First-principles data

Formula, Space group, Method, Real part ε_1 of the complex permittivity for 633 nm light, Imaginary part of the dielectric function at 633 nm
tetragonal Mg₄YCa₃, P4/mmm, r2SCAN meta-GGA, -5.9, 10
tetragonal Ni₂YLaB₂N₂, P4mm, r2SCAN meta-GGA, 2.4, 6.9
orthorhombic CuGe₂P₃, Imm2, r2SCAN meta-GGA, 20, 8.9
tetragonal Al₃Ga₃Ta₂, P-4m2, r2SCAN meta-GGA, 26, 24